Computed values

When a complex of a Ge-for-La substitution and an Y-for-La substitution in hexagonal La2O3 (charge +1, atom: O with 1 Ge at 1.81 Å, 1 Y at 2.28 Å and 2 La at 2.48 to 2.49 Å, 1.8 Å from the defect) is calculated with HSE06 ΔSCF on r²SCAN geometries (remark: such values missed their lab check), the O 1s binding energy shift with respect to the corresponding site in the pristine bulk is 1.40 eV and the O 1s BE shift referenced to the mean over O sites in the pristine host is 1.53 eV.
When an O atom (in CH3O3Zn; bonded to O and Zn; accepting an H bond from O) of the adsorbed product of the step O-ZnMe* + O3 → O-Zn(OOOMe)* (earlier: ZnMe2 binds at O-H and loses Me as CH4) on α-cristobalite SiO2(101) with 4.9 single silanols per nm² (coverage 0.61 per nm²) is calculated with r²SCAN ΔSCF on r²SCAN+rVV10 geometries (remark: not checked against measurements; the product may have lower forms; less sure, as electrons probably drifted into a level that the hole pulls down), the O 1s binding energy shift relative to O bonded to O in gas-phase O3 is -3.77 eV and the screening contribution to the O 1s binding energy shift vs. O bonded to O in gaseous O3 is -1.72 eV.